Al(C2H5)3 adsorbed on Al/Sc-terminated Al3Sc(111) precovered with 2.5 (MeCp) per nm², 2.03 nm² cell / rev-vdW-DF2 (remark: the surface itself rearranges; may include a further rebuilding of the surface) / r_max(Al–C), adsorbate-internal bonds 2.00 Å / d_max(C-C) within the adsorbate 1.54 Å
Al(CH3)2(ads) on (Al,Co)-terminated CoAl(110) with CO(ads) already present at 6.6 nm⁻², A = 0.91 nm² / rev-vdW-DF2 / r_max(Al–C), adsorbate-internal bonds 1.95 Å / length of the C–H bond in the adsorbed state 1.10 Å